{"formula": "CrCoIrAl", "sg": "F-43m", "xc": "DFT-r2SCAN", "ε_1 at 633 nm": 19, "absorptive part ε_2 of the complex permittivity for 633 nm light": 17}
{"formula": "PdPt2Cu5", "sg": "I4/mmm", "xc": "DFT-r2SCAN", "reflectance at 450 nm [%]": 56, "reflectance at 550 nm [%]": 64, "reflectance at 633 nm [%]": 67, "reflectance at 650 nm [%]": 67}
{"formula": "YTa(PO4)2(SO4)", "sg": "Cc", "xc": "r²SCAN+SOC", "spin-splitting energy ΔE (VB) [meV]": 0.00, "conduction band spin-splitting energy [meV]": 10, "coefficient α of the linear-in-k spin splitting in the conduction band [eV Å]": 0.09}
{"formula": "CuScTe2", "sg": "P3m1", "xc": "r²SCAN+rVV10 shifted to the HSE06 gap", "long-wavelength limit of the optical refractive index n_∞": 3.46, "optical dielectric constant": 12.0, "589 nm refractive index": 4.26, "birefringence Δn at long wavelengths": 0.035, "optical birefringence at 589 nm": 0.012, "direct optical absorption onset E_onset at 1 μm⁻¹ [eV]": 1.48}